ZnTi4GeC2 [No. 187], substitutional fluorine on the carbon site (F_C), 1 in 8
functional: optPBE-vdW
N(E) within ~0.4 eV of EF: 0.533 states/eV per atom

Sc2TiMnSi2 [P-4m2], (001) surface, 21.1 Å film
functional: DFT-LDA
N(E) within ~0.2 eV of EF: 0.943 states/eV per atom
spin polarization near the Fermi level: -3.98 %
maximum local spin moment: 1.115 Bohr magnetons

SrPb2Br6 [C2/m]
functional: HSE06 hybrid DFT
CBM effective mass: 0.47 m_e

CsHS2O7 [No. 2], (010) surface, 7.6 Å film
functional: HSE06 hybrid DFT
calculated direct gap Eg,dir: 7.166 eV